Simulation summary

## La<sub>4</sub>NSeS<sub>2</sub> [#10]
r2SCAN results
number of electrons in occupied 5d states per La atom: 1.8
normalized first moment of the occupied La 5d projected density of states about E<sub>F</sub>: -2.89 eV
number of electrons in occupied 4f states per La atom: 0.2
normalized first moment of the occupied La 4f projected density of states about E<sub>F</sub>: -2.52 eV
number of electrons in occupied 2p states per N atom: 4.0
normalized first moment of the occupied N 2p projected density of states about E<sub>F</sub>: -2.78 eV

## Ag<sub>3</sub>Pt<sub>3</sub>Te<sub>8</sub> [#166]
r2SCAN+rVV10 results
number of electrons in occupied 4d states per Ag atom: 9.8
normalized first moment of the occupied Ag 4d projected density of states about E<sub>F</sub>: -4.87 eV
number of electrons in occupied 5d states per Pt atom: 8.8
normalized first moment of the occupied Pt 5d projected density of states about E<sub>F</sub>: -4.31 eV
number of electrons in occupied 5s states per Te atom: 1.9
normalized first moment of the occupied Te 5s projected density of states about E<sub>F</sub>: -11.94 eV

## Ba8Sb4OF2 [I4/mmm]
r2SCAN+rVV10 results
number of electrons in occupied 5p states per Ba atom: 6.0
occupied Ba 5p band centre relative to the VBM: -13.54 eV
number of electrons in occupied 5s states per Sb atom: 1.8
occupied Sb 5s band centre relative to the VBM: -7.80 eV
number of electrons in occupied 5p states per Sb atom: 4.9
occupied Sb 5p band centre relative to the VBM: -0.95 eV

## Au<sub>5</sub>Ga<sub>2</sub>Bi<sub>2</sub> [#2]
r2SCAN results
number of electrons in occupied 5d states per Au atom: 9.6
normalized first moment of the occupied Au 5d projected density of states about E<sub>F</sub>: -4.84 eV
number of electrons in occupied 4s states per Ga atom: 1.4
normalized first moment of the occupied Ga 4s projected density of states about E<sub>F</sub>: -6.75 eV
number of electrons in occupied 4p states per Ga atom: 2.4
normalized first moment of the occupied Ga 4p projected density of states about E<sub>F</sub>: -3.85 eV

## Sc2HfGa9 [P4/mmm]
r2SCAN results
number of electrons in occupied 3d states per Sc atom: 2.1
normalized first moment of the occupied Sc 3d projected density of states about E<sub>F</sub>: -2.36 eV
number of electrons in occupied 5d states per Hf atom: 3.3
normalized first moment of the occupied Hf 5d projected density of states about E<sub>F</sub>: -3.03 eV
number of electrons in occupied 4s states per Ga atom: 1.1
normalized first moment of the occupied Ga 4s projected density of states about E<sub>F</sub>: -6.56 eV

## Pb<sub>2</sub>AcPaS<sub>6</sub> [#146]
r2SCAN+rVV10 results
number of electrons in occupied 6d states per Pa atom: 2.7
number of electrons in occupied 5f states per Pa atom: 1.7
occupied Pa 5f band centre relative to the VBM: -1.23 eV
number of electrons in occupied 3p states per S atom: 4.6
occupied S 3p band centre relative to the VBM: -1.79 eV

## SrMoON2 [Pmc21]
r2SCAN results
number of electrons in occupied 4d states per Mo atom: 3.7
occupied Mo 4d band centre relative to the VBM: -4.39 eV
number of electrons in occupied 2p states per O atom: 5.0
occupied O 2p band centre relative to the VBM: -3.40 eV
number of electrons in occupied 2p states per N atom: 4.1
occupied N 2p band centre relative to the VBM: -2.70 eV

## NH<sub>4</sub>AsO<sub>2</sub> (ammonium metaarsenite) [#14]
r2SCAN+rVV10 results
number of electrons in occupied 2p states per N atom: 4.3
occupied N 2p band centre relative to the VBM: -7.57 eV
number of electrons in occupied 1s states per H atom: 0.5
occupied H 1s band centre relative to the VBM: -7.75 eV
number of electrons in occupied 4s states per As atom: 1.3
occupied As 4s band centre relative to the VBM: -6.99 eV

## TiAuSn [#186]
r2SCAN results
number of electrons in occupied 3d states per Ti atom: 2.9
normalized first moment of the occupied Ti 3d projected density of states about E<sub>F</sub>: -1.62 eV
number of electrons in occupied 5d states per Au atom: 9.6
normalized first moment of the occupied Au 5d projected density of states about E<sub>F</sub>: -5.91 eV
number of electrons in occupied 5s states per Sn atom: 1.5
normalized first moment of the occupied Sn 5s projected density of states about E<sub>F</sub>: -8.62 eV

## Cs<sub>2</sub>K<sub>3</sub>NpO<sub>6</sub> [#12]
r2SCAN results
number of electrons in occupied 5p states per Cs atom: 5.9
occupied Cs 5p band centre relative to the VBM: -7.37 eV
number of electrons in occupied 3p states per K atom: 6.0
occupied K 3p band centre relative to the VBM: -12.70 eV
number of electrons in occupied 6d states per Np atom: 1.8
occupied Np 6d band centre relative to the VBM: -2.53 eV

## Fe<sub>4</sub>Te<sub>3</sub>Se [#44]
r2SCAN+rVV10 results
number of electrons in occupied 4p states per Se atom: 4.7
normalized first moment of the occupied Se 4p projected density of states about E<sub>F</sub>: -4.10 eV

## Mg3PN [P4/mbm]
r2SCAN results
number of electrons in occupied 3p states per P atom: 5.0
occupied P 3p band centre relative to the VBM: -2.11 eV
number of electrons in occupied 2p states per N atom: 5.1
occupied N 2p band centre relative to the VBM: -2.86 eV

## AgCu2PuCl8 [P-1]
r2SCAN+U+rVV10 results
number of electrons in occupied 4d states per Ag atom: 9.8
occupied Ag 4d band centre relative to the VBM: -2.14 eV
number of electrons in occupied 3d states per Cu atom: 9.6
occupied Cu 3d band centre relative to the VBM: -2.37 eV
number of electrons in occupied 6d states per Pu atom: 2.2
number of electrons in occupied 5f states per Pu atom: 4.9

## Sc6InAl5 [Immm]
r2SCAN results
number of electrons in occupied 3p states per Al atom: 2.4
normalized first moment of the occupied Al 3p projected density of states about E<sub>F</sub>: -2.75 eV

## Ni<sub>5</sub>GeB [#123]
r2SCAN results
number of electrons in occupied 2p states per B atom: 2.9
normalized first moment of the occupied B 2p projected density of states about E<sub>F</sub>: -4.13 eV

## C<sub>14</sub>H<sub>12</sub>N<sub>2</sub>O [#2]
r2SCAN+rVV10 results
number of electrons in occupied 2p states per N atom: 3.6
occupied N 2p band centre relative to the VBM: -3.55 eV

## ThMoTe2O9 [C2/c]
r2SCAN results
number of electrons in occupied 6d states per Th atom: 1.3
occupied Th 6d band centre relative to the VBM: -3.34 eV
number of electrons in occupied 5f states per Th atom: 0.6
occupied Th 5f band centre relative to the VBM: -2.16 eV
number of electrons in occupied 4d states per Mo atom: 3.4
occupied Mo 4d band centre relative to the VBM: -4.02 eV

## BaVWO6 [C2]
r2SCAN+U results
number of electrons in occupied 2p states per O atom: 4.9
occupied O 2p band centre relative to the VBM: -3.65 eV

## CdInCrS<sub>4</sub> [#74]
r2SCAN results
number of electrons in occupied 4d states per Cd atom: 10
occupied Cd 4d band centre relative to the VBM: -7.86 eV
number of electrons in occupied 5s states per In atom: 0.9
occupied In 5s band centre relative to the VBM: -6.07 eV
number of electrons in occupied 5p states per In atom: 1.6
number of electrons in occupied 3d states per Cr atom: 4.6

## Sr<sub>2</sub>ZnGe<sub>2</sub>Si [#194]
r2SCAN results
number of electrons in occupied 3p states per Si atom: 4.3
normalized first moment of the occupied Si 3p projected density of states about E<sub>F</sub>: -2.22 eV

## CaAg<sub>2</sub>P<sub>2</sub> [#139]
r2SCAN results
number of electrons in occupied 4d states per Ag atom: 9.8
normalized first moment of the occupied Ag 4d projected density of states about E<sub>F</sub>: -5.65 eV
number of electrons in occupied 3p states per P atom: 4.2
normalized first moment of the occupied P 3p projected density of states about E<sub>F</sub>: -4.27 eV

## MgPdAgIn [#216]
r2SCAN results
number of electrons in occupied 5p states per In atom: 2.9
normalized first moment of the occupied In 5p projected density of states about E<sub>F</sub>: -3.10 eV

## KTl<sub>2</sub>TaCl<sub>8</sub> [#2]
r2SCAN+rVV10 results
number of electrons in occupied 3p states per Cl atom: 5.4
occupied Cl 3p band centre relative to the VBM: -2.61 eV

## Y<sub>3</sub>Cu<sub>2</sub>CmO<sub>8</sub> [#99]
r2SCAN+U results
number of electrons in occupied 5f states per curium atom: 7.1
centre of the filled Cm 5f band with respect to the valence band maximum: -1.09 eV
number of electrons in occupied 2p states per O atom: 5.0
occupied O 2p band centre relative to the VBM: -3.07 eV